Computed values

[RPBE ΔSCF on r2SCAN+rVV10 geometries] pristine Mo(110), Hf atom (in C10H9ClHf; bonded to 10 C and Cl, and to 3 Mo of the surface) of reacted HfCp2Cl2 (split into C10H9ClHf (on Mo), H (on Mo) and Cl (on Mo)), coverage 0.89 per nm² (remark: not checked against measurements; other products may be lower; less sure for a transition metal in a compound): core-level Hf 4f7/2 binding-energy shift (relative to Hf bonded to 2 Cl and 10 C in gaseous HfCp2Cl2, after adding the adsorbate-free surface's work function) = -2.09 eV